Simulation summary

With r²SCAN+rVV10, we obtain for the band of the bend of SiH bonded to three Si (the lower in wavenumber of 2 such; 2 modes per cell) at the reacting site after the step Si2H6(g) → SiH3* + SiH3* (at two bonded surface atoms (bare Ge and bare Ge)) on Si(110) slab with H atoms on the remaining surface sites (cell covering 1.3 square nanometres) (remark: the product may have lower forms) a harmonic wavenumber of the lowest mode in the band of 608 cm^-1 and a harmonic vibrational frequency of the band's highest mode of 615 cm^-1. With rev-vdW-DF2, we obtain for the dissociation of adsorbed CHOH into adsorbed HCO and H on Rh(111) (remark: this method missed its lab check) an activation energy from the adsorbed reactant of 0.54 eV. With harmonic transition-state theory on r²SCAN+rVV10//rev-vdW-DF2, we obtain for N2H4(ads) → 2 NH2(ads) on Mo(110) with 6.2 preadsorbed Br atoms per nm² (1.12 nm² of surface per periodic cell) (remark: the same calculation in rev-vdW-DF2 missed its lab check on clean surfaces' barriers) a log10 k_fwd (s⁻¹) at 200 °C of 7.0, a log10 k_fwd (s⁻¹) at 300 °C of 8.1, a log10 k_fwd (s⁻¹) at 400 °C of 8.9 and a log10 of the reverse rate constant in s⁻¹ at 300 °C, per site at unit coverages of -15.8. Calculations on the gas-phase ion-pair formation e⁻ + Sn(NEtMe)2 → Sn(NEtMe)⁻ + NEtMe⁺ (rearranged) + e⁻ with B2GP-PLYP-D3(BJ)//ωB97X-D3(BJ) (remark: not checked against measurements) yield a thermodynamic threshold energy at 0 K of 7.17 eV. Calculations on wurtzite GaN with Sr on 12.5% of the cation sites and Zr on 12.5% of the cation sites (stress-free, one quasi-random Ga36Sr6Zr6N48 cell, single domain) with r2SCAN (remark: the same calculation in r2SCAN+rVV10 missed its lab check) yield a piezoelectric coefficient d33 of 5.9 pm/V, a piezoelectric coefficient d31 of -2.8 pm/V, a piezoelectric coefficient d15 of -4.4 pm/V and a d33,f with in-plane substrate clamping, along c of 3.60 pm/V. Calculations on the decomposition of adsorbed cyclo[CH2CH2CH2CH2CH] to adsorbed cyclo[CH2CH2CH2CHCH] and adsorbed H on Si-terminated PtSi(011) (cell axes b < a < c) with optB88-vdW//rev-vdW-DF2 (remark: the same calculation in rev-vdW-DF2 missed its lab check) yield an activation energy from the adsorbed reactant of 1.23 eV. Calculations on a Ga atom (bonded to 5 O at 1.88 to 2.00 Å) in am-InGaZnO4 (no defects, quench #6) with HSE06 on r²SCAN geometries (remark: such values missed their lab check; a learned potential made the glass) yield a C_Q(⁷¹Ga) of 17.3 MHz. Calculations on the isolated neutral Ge–Se diatomic system (screened-to-unscreened ratio of the internuclear potential, for the lowest state found) with scalar-relativistic r²SCAN (remark: not checked against measurements) yield a screening function at an interatomic distance of 2 Å of -0.000634. With r2SCAN, we obtain for an O atom (bonded to 2 In and 2 Ga; 3.54 Å from the defect) at interstitial H (charge -1; as a hydroxyl; nearest metals In at 2.6 Å, In at 2.7 Å, In at 2.7 Å, In at 2.8 Å and In at 2.9 Å) in amorphous phase of In-Ga-Zn-O with 10:1:1 cation stoichiometry (remark: such values missed their lab check; a learned potential made the glass; it may ionize in a larger cell; metals trap two of the electrons, and in HSE06 such forms are almost never as stable as charge +1) a C_Q(¹⁷O) of 1.73 MHz and a η (EFG) of 0.51. With r²SCAN+rVV10, we obtain for the reaction Si-O + HBr → Si-Br + H-O of one molecule with one Si-O bond in organosilicate glass (SiCOH) with CH2 as a quarter of its bridges (modelled as Si32C16O48H32) (at one 1.62 Å bond picked for a low product, with the attacked Si bonded to 4 O, and the leaving O to 2 Si at an angle of 131° to the bond) (remark: the glass is a bond-switching model; the highest of 2 saddles; rough, as the saddle's unstable mode wasn't resolved) a zero-point energy correction to the transition-state energy relative to the free gas and the empty glass of 0.13 eV. Calculations on a t-HfO2 (101) slab in vacuum (P42/nmc, 5 cation layers) (Miller indices refer to a 3.6 × 3.6 × 5.2 Å cell, 2×1 supercell, clean surfaces) with one-shot HSE06 on r²SCAN+rVV10 orbitals and geometries (remark: not checked against measurements; the k-mesh can miss a band edge) yield an E_vac − E_CBM(bulk) averaged over both faces of 2.04 eV. Calculations on an O atom (bonded to 1 Ga and 2 Zn; 3.34 Å from the defect) at interstitial H (charge -1; as a hydroxyl; nearest metals Zn at 2.4 Å, Zn at 2.4 Å, Ga at 3.1 Å, In at 3.4 Å and Ga at 3.4 Å) in amorphous In-Ga-Zn oxide (In:Ga:Zn = 1:1:4) with HSE06 on r²SCAN geometries (remark: such values missed their lab check; a learned potential made the glass; metals trap two of the electrons, and in HSE06 such forms are almost never as stable as charge +1) yield a C_Q(¹⁷O) of 5.29 MHz. With RPBE + defect scattering theory, we obtain for the point defect Rh(i) in rhodium silicide (RhSi) (#62) (remark: not checked against measurements; only the initial slope, as a whole at.% may add far less; may depend on the cell's size) an orientationally averaged specific residual resistivity (dilute limit) of 347 μΩ cm per at.%. With ωB97M-V//ωB97X-D3(BJ), we obtain for gaseous nacnac (name: the neutral radical of the N,N'-dimethyl-2,4-pentanediiminato ligand) an AEA of 1.70 eV. Calculations on Ta(HBr)NBr2 adsorbed on the nitrogen-terminated (10-11) face of epsilon-phase TaN with rev-vdW-DF2 (remark: this method missed its lab check; some starts fell apart, so it may be short-lived) yield a formation energy ΔE_f with respect to solid tantalum and gaseous HBr, NH3 and H2 of -5.67 eV. Calculations on chlorine solute at the Σ11[1-10](113) symmetrical tilt grain boundary in face-centered cubic iridium (solute concentration at the boundary of 1 atom/0.86 nm²) with r2SCAN (remark: this method missed its lab check) yield a ΔE_seg for the most stable segregation site, bulk Ir substitutional reference (negative = attractive) of -1.23 eV. Calculations on the electron-impact fragmentation of CoOBr2 gas into a rearranged CoOBr⁺ cation and the atomic anion Br⁻ with ωB97M-V//ωB97X-D3(BJ) (remark: not checked against measurements; unsure, as CCSD(T) disagrees) yield a thermodynamic threshold energy at 0 K of 7.75 eV. With r²SCAN+rVV10, we obtain for the reaction Zr-O + H2O → Zr-OH + H-O of one molecule with one Zr-O bond in ZrSiO4 in non-crystalline form (for one 2.09 Å Zr–O bond chosen for its low-energy transition state, attacked Zr coordinated by 5 O, leaving O by 3 Zr, Zr–O–Zr angles 98° and 149° to that bond) (remark: not checked against measurements; a learned potential made the glass; other bonds change too; the search is unsure in glasses with a metal) an encounter complex energy relative to the infinitely separated molecule and glass of -1.40 eV. With scalar-relativistic PBE0, we obtain for the isolated neutral V–Tc diatomic system (lowest state found, referenced to the free atoms) (remark: not checked against measurements) an E_int at R = 0.6 Å of 933.4 eV, an E_int at R = 0.7 Å of 522.6 eV, an E_int at R = 0.8 Å of 289.3 eV, an E_int at R = 0.9 Å of 163.3 eV, an E_int at R = 1 Å of 93.18 eV and an E_int at R = 1.1 Å of 52.41 eV. Calculations on the point defect F(O) in α-stannous oxide with DD-RSH-CAM + a hydrogenic model with r²SCAN's band mass (remark: an unsure finite-size correction; the host's gap may be too wide; this method missed its lab check) yield a (+/0) thermodynamic transition level above the valence band edge of 0.49 eV and a (+/0) thermodynamic transition level below the conduction band edge of 0.01 eV. Calculations on 2H-WSe2 (P63/mmc) with As on 2.08% of the Se sites (6.7×10²⁰ cm⁻³) (bulk layered crystal, periodic array of neutral dopants, at the undoped r2SCAN+rVV10 lattice, no spin-orbit coupling) with LAK on r²SCAN+rVV10 geometries (remark: the same calculation in HSE06 missed its lab check) yield a rigid-band optical mass of the undoped host at the same hole density of 0.829 mₑ and an unscreened plasma energy E_p for an equal density of holes in the frozen band structure of the undoped crystal of 1.06 eV. With rev-vdW-DF2 on r²SCAN+rVV10 geometries, we obtain for the reaction Sc-O + H2O → Sc-OH + H-O of one molecule with one Sc-O bond in amorphous Sc2O3 (lowest found in a search over such bonds) (remark: the same calculation in r2SCAN+rVV10 missed its lab check on reaction energies; a learned potential made the glass; the search is unsure in glasses with a metal; the attacked bond doesn't fully break) a Δ_rE relative to the infinitely separated molecule and glass, negative if exoergic of -0.70 eV. Calculations on the etch step (*O)2SiF2 + HF(g) → (*O)SiF3 + *OH (HF breaking the Si-O back bond) on amorphous SiO2 with a surface F coverage of 4.1 nm⁻² (Si site, starting coordination 2 F (1.56, 1.58 Å) + 2 O (1.60, 1.61 Å), rupture of the 1.61 Å bond, lateral cell area 1.45 nm²) with r²SCAN+rVV10 (remark: one patch of a glass that a learned potential made; one site of one small amorphous model; the surface is metastable, as it has a lower form) yield an outward dipole moment of the cell at the TS relative to the unreacted surface of 0.09 e Å and a change in the slab's outward dipole per simulation cell from the unreacted surface to the products before desorption of 0.10 e Å. With CCSD(T)//ωB97X-D3(BJ), we obtain for the gas-phase dissociative electron attachment e⁻ + AsHMe2 → AsHMe⁻ + CH3 (remark: not checked against measurements) a thermodynamic threshold energy at 0 K of 1.75 eV. With optB88-vdW//rev-vdW-DF2, we obtain for the reaction C2H4* → 2 CH2* on Sc/Si-terminated ScSi(010) (axes c < a < b) (remark: not checked against measurements; the program warned about an electronic state) a reaction energy E_rxn, non-interacting separate adsorbates of 0.86 eV. With LAK + Boltzmann transport, we obtain for step-free, uncovered PdSi(010) surface (MnP prototype) (A = 137 Å² per surface cell) (remark: the same calculation in r2SCAN missed its lab check on pure metals) a degree of diffuse electron scattering, 1 - p (0 when purely specular) of 0.487, a resistivity size-effect coefficient per surface, Δρ × t, thick-film limit, average over current directions of 11.03 μΩ cm nm, an excess resistivity × film thickness per surface, thick-film limit, for current flow along [100] of 8.53 μΩ cm nm, an excess resistivity × film thickness per surface, thick-film limit, for current flow along [001] of 13.54 μΩ cm nm, a degree of diffuse electron scattering 1 - p without relaxation (0 when purely specular) of 0.468 and a (ρ_film − ρ_0)·t/2 for a thick film with two identical, totally diffuse surfaces of 22.65 μΩ cm nm. Calculations on the point defect Mg(Zr) in monoclinic zirconium oxide (charge -1, spin 1/2, about C1 symmetry, nucleus: O with 3 Zr at 2.03 to 2.18 Å, 2.87 Å from the atom with the most spin) with r²SCAN on HSE06 geometries (remark: this charge is never the stable one) yield a ¹⁷O quadrupolar coupling constant C_Q of -1.08 MHz and a Voronoi atomic spin population ρ of 0.041 electrons. Calculations on surface-bound CoO(MeNC(Me)NMe) on Co(0001) (Me-amd: N,N'-dimethylacetamidinate) with r²SCAN+rVV10//rev-vdW-DF2 (remark: the same calculation in rev-vdW-DF2 missed its lab check) yield a formation energy relative to Co(s), CH4(g), NH3(g), H2O(g) and H2(g) of 3.82 eV. Calculations on an hcp Ru(0001) – ThSi2-type LaSi2(100) heterointerface (layers listed bottom to top, 30:3 commensurate supercell, up to 1.5% strain, close-packed directions misaligned by 26° between successive crystals) with r²SCAN + Landauer transport (remark: this method missed its lab check on sharp joins of pure metals; an idealized interface) yield an areal resistance of 2.90 fΩ m², a mean electron reflectance for upward incidence from the lower Ru of 85.9 %, a mean electron reflection probability for incidence from the upper LaSi2 of 54.7 % and an area-normalized Landauer conductance of 0.2421 ×10¹⁵ S/m². Calculations on tetragonal (P42/nmc) ZrO2 co-doped with Gd on 12.5% and Ge on 6.25% of the cation sites, with compensating vacancies on 3.12% of the O sites (relaxed lattice parameters and positions (zero stress), one Zr26Gd4Ge2O62 SQS, no configurational averaging) with HSE06 (remark: not checked against measurements; the tetragonal cell is distorted, and is tetragonal only on average; 4f levels left out) yield a calculated energy gap (counting any defect levels) of 5.48 eV. Calculations on the aqueous cleavage of the Si-Si bond of Si(SiH3)2(OH)-SiH3 (a cluster model of silicon) by H2F3⁻ (3 further explicit waters, etchant at 1 mol/L, associative path) with ωB97M-V/C-PCM//B3LYP-D4 (remark: this method missed its lab check; in ωB97M-V/SMD it lies below a neighboring minimum, so is no barrier from that side) yield a ΔG(separated reactants → TS3, 25 °C) for Si–F formation coupled with 5 H transfers of 73.7 kJ mol⁻¹. Calculations on As on Li's site in ferroelectric LiNbO3 (R3c) with DD-RSH-CAM yield a (4+/2+) thermodynamic transition level above the valence band edge of 3.92 eV and a (4+/2+) thermodynamic transition level below the conduction band edge of 2.38 eV.